Calculated properties

ordered RbMg0.25Cd0.75Cl3 (Im-3m, cubic) by r2SCAN+rVV10 -> shortest Mg–Cl distance 2.50 Å, shortest Cd–Cl distance 2.56 Å, shortest Rb–Cl distance 3.63 Å